First-principles data

formula & space group & case & method & remark & result & expt. \\
\hline
orthorhombic ordered Mg$_{0.875}$Zn$_{0.125}$Se$_{0.125}$Te$_{0.875}$ & Pmm2 & - & PET-OMat-S (machine-learned potential) & - & bulk modulus B$_{0}$ 36 GPa & - \\
rhombohedral rubidium hafnium chloride & R$\bar{3}$ & - & HSE & doubtful: it includes the strain energy of another functional's geometry & formation energy from the elements -2.12 eV per atom & - \\
tetragonal YNi$_{2}$GeP & I4mm & neutral yttrium-on-nickel antisite defect, vs. pure elements, 25 atoms/cell & GGA-PBEsol & - & defect formation enthalpy ΔH$_{f}$ 2.70 eV & - \\
monoclinic Bi$_{3}$InSb$_{2}$Te$_{9}$ & Cm & two-dimensional (2D) nanosheet, 2-layer slab & r²SCAN+D3(BJ) & - & mean distance to the closest neighbouring atom 3.016 Å; out-of-plane distance between the outermost atoms 17.90 Å; mean interlayer d-spacing 10.40 Å & - \\
tetragonal Rb$_{2}$TeCl$_{2}$Br$_{4}$(1 0 1) surface & I4/m & 6.1 Å thick layer & rev-vdW-DF2 & - & calculated lowest direct band-gap energy E$_{dir}$ 2.594 eV & - \\
Zr2Ir3PtSi4 & P-4m2 & neutral Pt-on-Ir antisite (5-fold site), 30-atom cell, from the pure elements & GGA-PBEsol & - & defect formation enthalpy ΔH$_{f}$ -0.16 eV & - \\
trigonal Ba$_{6}$NiCu & P$\bar{3}$1c & cobalt on the nickel site, substituted fraction x = 1/4 & r²SCAN+rVV10 & - & substitution energy E$_{sub}$ 1.16 eV & - \\
PdSe & R3m & - & GGA-PBEsol & - & density of electronic states g(E) within roughly 0.2 eV on either side of the Fermi level 0.457 states/eV per atom & - \\
orthorhombic Zr$_{4}$Co(0 1 0) surface & Ibam & 12.6 Å thick layer & GGA-PBEsol & - & specific surface energy 1.58 J m⁻² & - \\
Zr2ZnIn & I4/mmm & - & r²SCAN & - & formation energy from the elements -0.35 eV per atom & - \\
tetragonal Co$_{4}$CuAl$_{5}$ & P4/mmm & tin on the aluminum site (site 1 of 3), with 10% tin & r²SCAN & - & unit cell dimension a 2.827 Å; cell length c 14.95 Å; ⟨d$_{NN}$⟩ (dopant site, 8-fold coordination) 2.563 Å; relative change in mean atomic volume 3.230 % & - \\
orthorhombic Mn$_{5}$PtNi$_{6}$ & Pmmm & neutral oxygen interstitial defect, 24-atom host supercell & HISS & doubtful: the result may have an error that comes from the set-up or the analysis & maximum local spin moment 4.026 Bohr magnetons & - \\
In6AlPSb6 & P1 & Hg substituting for In (site 3 of 3), 1 in 12 & MS-B86bl & doubtful: it includes the strain energy of another functional's geometry & substitution energy E$_{sub}$ 0.64 eV & - \\
orthorhombic MnPt$_{4}$Co$_{2}$Ni$_{2}$ & Immm & - & r²SCAN & - & volumetric mass density 14.82 g/cm^3; mean distance to the closest neighbouring atom 2.566 Å; unit cell dimension a 3.736 Å; b-axis length 7.962 Å; cell length c 8.066 Å; average nearest-neighbor distance around Ni (CN = 12) 2.637 Å & - \\
monoclinic ordered Hg$_{0.6}$Zn$_{0.4}$S & Cm & - & HSE & - & formation energy from the elements -0.49 eV per atom & - \\
SnHgCs$_2$Te$_4$ & No. 121 & - & DD-r²SCANH & - & calculated largest energy gap near the Fermi level 1.815 eV; calculated E$_{LUMO}$ − E$_{HOMO}$ 1.815 eV & - \\
hexagonal YRh$_{3}$Sn$_{2}$ & P6mm & neutral rhodium-on-tin antisite defect, vs. pure elements, 36 atoms/cell & r²SCAN & - & defect formation enthalpy ΔH$_{f}$ 2.18 eV & - \\
cubic VMo(1 1 0) surface & Pm$\bar{3}$m & 10.7 Å thick layer & HISS+SOC & doubtful: it includes the strain energy of another functional's geometry & specific surface energy 3.19 J m⁻² & - \\
triclinic TaMoCo$_{3}$Al$_{7}$ & P1 & silicon on the aluminum site (next to 10 Al, 1 Mo and 1 Ta), substituted fraction x = 1/21 & HSE & - & density of electronic states g(E) within roughly 0.4 eV on either side of the Fermi level 0.412 states/eV per atom & - \\
cubic ScCoNiGa & F$\bar{4}$3m & neutral scandium-on-gallium antisite defect, vs. pure elements, 32 atoms/cell & rMS-RPBEl & doubtful: it includes the strain energy of another functional's geometry & defect formation enthalpy ΔH$_{f}$ 1.29 eV & - \\
ceria & - & (111)-oriented film, thickness ≈ 9 Å, Se substituted for the outermost O & HISS & - & IP 7.69 eV & - \\
K2TiNbO6 & P4mm & Mn substituting for Ti, 1 in 4 & HSE & - & total spin moment per cell 2.736 Bohr magnetons; maximum local spin moment 0.793 Bohr magnetons & - \\
tetragonal IrCoGe$_{4}$ & P4/mmm & - & MACE-MPA-0 (machine-learned potential) & - & bulk modulus B$_{0}$ 129 GPa & - \\
tetragonal TaRh$_{2}$Ni & I4/mmm & - & r²SCAN & - & density of electronic states g(E) within roughly 0.2 eV on either side of the Fermi level 0.998 states/eV per atom; Fermi velocity averaged over the Fermi surface 3.137 10⁵ m/s & - \\
trigonal ZrPtSi & P31m & tin on the silicon site (next to 3 Pt and 6 Zr), substituted fraction x = 1/9 & r²SCAN & - & calculated E$_{LUMO}$ − E$_{HOMO}$ 0.000 eV & - \\
Cu2ZnGa2Se3S2 & Cm & - & mTASK & - & E$_{onset}$ (α = 10 μm⁻¹) 2.736 eV; R at 589 nm 22.52 %; refractive index n (λ = 589 nm) 2.786; extinction coefficient k at 589 nm 0.222; refractive index n (λ = 193 nm) 2.450; extinction coefficient k at 193 nm 1.302 & - \\
Nb & Fd-3m & (111) surface, 15.4 Å film & WC & doubtful: it includes the strain energy of another functional's geometry & specific surface energy 2.57 J m⁻² & Nb (Im-3m): mean surface energy 2.1 J/m² (high temperature, printed temperature unit doubtful) \\
cubic Cs$_{3}$SO$_{4}$F & P$\bar{4}$3m & neutral oxygen vacancy, vs. pure elements, 36 atoms/cell & r²SCAN+rVV10 & doubtful: it includes the strain energy of another functional's geometry & defect formation enthalpy ΔH$_{f}$ 3.36 eV & - \\
hexagonal CaY$_{2}$Cu$_{6}$ & P6/mmm & - & HSE & doubtful: it includes the strain energy of another functional's geometry & formation energy from the elements -0.17 eV per atom & - \\
orthorhombic Cu$_{21}$Si$_{2}$Ge & Immm & - & PET-MAD-S 1.6 (machine-learned potential) & - & formation energy from the elements -0.01 eV per atom & - \\
hexagonal NbMo$_{3}$S$_{4}$Se$_{4}$ & P$\bar{6}$m2 & - & BEEF-vdW & - & density of electronic states g(E) within roughly 0.4 eV on either side of the Fermi level 0.248 states/eV per atom & - \\
beta-selenium dioxide & - & iron on the selenium site (site 2 of 2), substituted fraction x = 1/8 & r²SCAN+rVV10 & - & calculated largest energy gap near the Fermi level 1.676 eV; calculated E$_{LUMO}$ − E$_{HOMO}$ 1.676 eV & - \\